DFT results

| Crystal | Symmetry | System | experiment | Method | Remark | Result |
|---|---|---|---|---|---|---|
| SnAgPdZr | F-43m, #216 | - | - | PBEsol | - | formation energy -0.46 eV per atom |
| SnCaSr2Te3Se | Pm, #6 | - | - | mTASK | - | electron effective mass 0.33 electron masses |
| InB2AlP4 | Pm, #6 | - | - | PBEsol | - | volume 16.8 Å³ per atom |
| Al4GaSb5 | R3m, #160 | - | Al0.8Ga0.2Sb (alloy, F-43m): band gap = 1.49 eV (300 K, cast ingot, p-type 8.6e17 to 2.8e18 cm-3, optical) | SCAN0 | - | theoretical band gap 1.95 eV |
| Rh3Ir | Cmmm, #65 | - | - | PET-OMat-S (machine-learned potential) | - | volume 14.1 Å³ per atom |
| ZnSiN2 | I-42d, #122 | - | - | QSGW | - | theoretical smallest direct gap 5.599 eV |
| BaCu2S2 | I41/amd | -1% biaxial strain in the (001) plane | - | r2SCAN | - | static dielectric constant 11.8 |
| Zr2TaS5Se | P3m1, #156 | - | - | r2SCAN+D3(BJ) | - | bulk modulus 44 GPa |
| TiWSi3C5 | P3m1, #156 | -2.4% uniaxial strain along [11-20] | - | PBEsol | without LO-TO splitting | highest zone-center phonon 826 cm⁻¹ |
| Al5N2AsSb2 | Cm, #8 | - | - | HSE06 | - | volume 18.5 Å³ per atom |
| KBaHf2O6 | Fm-3m | - | - | HSE06 | - | formation energy -2.92 eV per atom |
| Ag2PbBr4 | C2/m | - | - | RS-DDH | - | theoretical smallest direct gap 4.213 eV |
| CdZnPt8Co2 | I4/mmm, #139 | - | - | PBEsol | - | volume 14.4 Å³ per atom |
| Co4Al3Si | Im-3m | - | - | LDA (VWN) | doubtful: it includes the strain energy of another functional's geometry | energy of mixing from CoSi and CoAl in the Pm-3m structure -30.64 meV/atom |
| LiTlS | P3m1 | - | - | r2SCAN | - | density 5.466 g/cm³; mean distance to the nearest neighbour 2.570 Å; lattice constant a 3.974 Å; lattice constant c 5.407 Å; mean distance from the Li site to its 3 nearest neighbours 2.390 Å |
| GaInZr2 | P4/mmm, #123 | - | - | PET-OMat-S (machine-learned potential) | - | elastic constant C44 72.63 GPa; Poisson's ratio (Hill average) 0.284; longitudinal speed of sound in a polycrystal 4.648 km/s; transverse speed of sound in a polycrystal 2.554 km/s; elastic Debye temperature 309.5 K |